First-principles data

ferroelectric LiTaO3 (R3c), Pt on Li's site; DD-RSH-CAM; closest platinum–oxygen distance, charge state +6 1.94 angstrom; displacement of Pt from the lattice site in charge state +6 0.39 angstrom; closest platinum–oxygen distance, charge state +5 1.94 angstrom; displacement of Pt from the lattice site in charge state +5 0.36 angstrom; closest platinum–oxygen distance, charge state +4 1.95 angstrom; displacement of Pt from the lattice site in charge state +4 0.34 angstrom